Simulation summary

DFT-r2SCAN predicts that substitutional aluminum on an ruthenium site in a-Ru50Zr50 (averaged over the different sites) (remark: not checked against measurements; a learned potential made the glass; some hops differ from the host atom's; sites were chosen for an easy hop of the host's atom) has an impurity–vacancy binding energy with a neighboring V_Ru (positive values mean attraction) of -0.24 eV.
harmonic transition-state theory on rev-vdW-DF2 predicts that the reaction chain-C6* → 2 CCC* on Si-terminated IrSi(011) (axes b < a < c) (chain-C6: a chain of bare carbon atoms) (remark: this method missed its lab check on barriers) has a log10 k_fwd (s⁻¹) at 200 °C of 1.1, a log10 k_fwd (s⁻¹) at 300 °C of 3.0, a log10 k_fwd (s⁻¹) at 400 °C of 4.4 and a log10 of the reverse rate coefficient in s⁻¹ per surface site at 300 °C, for unit coverages of the reacting species of 9.0.
rev-vdW-DF2 predicts that TiI4(ads) → TiI3(ads) + I(ads) on TiN(100) with mixed N/Ti termination (remark: this method missed its lab check; DFT didn't follow the whole path) has a transition-state energy referenced to the vapour-phase reactant of -1.90 eV.
PBEsol on r2SCAN geometries predicts that a tungsten-for-silicon substitution (WSi) in cubic cobalt disilicide (CoSi2) (space group Fm-3m, No. 225) (remark: not checked against measurements) has an E_sol(W), μ_W = E_bulk(W), μ_Si = E_bulk(Si) of 1.15 eV.